Computed values

orthorhombic molybdenum trisulphide (Imma, #74); DFT-PBEsol; lowest zone-center optical phonon frequency (negative if imaginary) -139.8 1/cm
monoclinic AlIn3PAs3 (Cm, #8); AM05 (remark: doubtful: it includes the strain energy of another functional's geometry); formation energy -0.07 eV per atom
trigonal Hg3SSe2 (P3m1, #156), -0.8% axial strain in the [11-20] direction; DFT-PBEsol; calculated band gap 0.00 eV
rhombohedral SrNiCu2 (R-3m, #166); optB86b-vdW; volume per atom 19.0 Å3/atom
Cu2CdTiS2Te2 (Fmm2), at 2 GPa; r2SCAN+rVV10; calculated band gap 0.33 eV
L21 MnCo2Si; WC; density of states N(E) averaged over approximately E_F ± 0.2 eV 0.309 states/eV per atom; mean carrier speed at the Fermi energy 5.031 10⁵ m/s; spin polarisation near the Fermi level 99.22 %; highest spin magnetic moment among all atomic sites 2.879 μB [experiment: ordered moment 3.57 μB (Heusler, for Mn)]
trigonal Sc3LuO6 (P3m1, #156); DD-RSH-CAM; calculated smallest direct gap 6.867 eV
monoclinic ordered PbS0.8Se0.2 (C2/m, #12); DFT-PBEsol; incompressibility 59 GPa